Simulation summary

trigonal W2Ru (P-3m1, No. 164); r2SCAN; C33: 491.7 GPa; C44: 86.74 GPa; ν (Hill average): 0.374; longitudinal wave velocity of the polycrystalline aggregate: 4.986 km/s; aggregate shear-wave velocity VS: 2.238 km/s; Debye characteristic temperature from elastic data: 303.0 K